Q: What does r²SCAN give for the Mössbauer hyperfine parameters of 99Ru in B₂InRu₅Zr₂ (space group No. 127)?
A: The ⟨δ⟩ relative to Ru metal is -0.28 mm/s.

Task: estimate the r²SCAN result for the Mössbauer hyperfine parameters of 99Ru in Ca₃O₁₄Ru₄Sr₃ (space group No. 1).
Answer: ⟨δ⟩ relative to Ru metal -0.30 mm/s

Q: What does r²SCAN give for the 99Ru Mössbauer spectrum of Ti4Ru5Ge (space group P4/mmm)?
A: The ⟨δ⟩ relative to Ru metal is -0.12 mm/s.

Task: estimate the r²SCAN result for the Mössbauer hyperfine parameters of 99Ru in AuHf₅Ru₄ (space group No. 123).
Answer: ⟨δ⟩ relative to Ru metal -0.07 mm/s

Q: What does r²SCAN give for the Mössbauer hyperfine parameters of 99Ru in RhRu₄Zr₅ (space group No. 123)?
A: The ⟨δ⟩ relative to Ru metal is -0.05 mm/s.

Q: What does r²SCAN give for the Mössbauer hyperfine parameters of 99Ru in B₂Ru₅Ta₃ (space group No. 127)?
A: The ⟨δ⟩ relative to Ru metal is -0.13 mm/s.

Task: estimate the r²SCAN result for the Mössbauer hyperfine parameters of 99Ru in Ga₄IrRu₃ (space group No. 47).
Answer: ⟨δ⟩ relative to Ru metal -0.60 mm/s

Task: estimate the r²SCAN result for the Mössbauer hyperfine parameters of 99Ru in Nb₂Ru₃V (space group No. 123).
Answer: ⟨δ⟩ relative to Ru metal 0.07 mm/s